Simulation summary

## L12 PtNi3 (space group Pm-3m), on the lattice of PtCu3
GGA-PBE results
degree of spin polarisation around E_F: -75.30 %
highest spin magnetic moment among all atomic sites: 0.758 μ_B
direction-averaged ω_p: 6.200 eV
direction-averaged ρλ: 5.149 10⁻¹⁶ Ω m²

## TiW3CN3 (space group P3m1)
GGA-PBE results
degree of spin polarisation around E_F: -13.51 %

## spinel Co2TiO4 (space group Fd-3m)
WC results
remark: doubtful: the average over energy may be far from the value at the Fermi level itself, and can even change the other way
degree of spin polarisation around E_F: -94.16 %

## YRu3GaBi (space group P-6m2)
GGA-PBE results
remark: doubtful
degree of spin polarisation around E_F: -17.28 %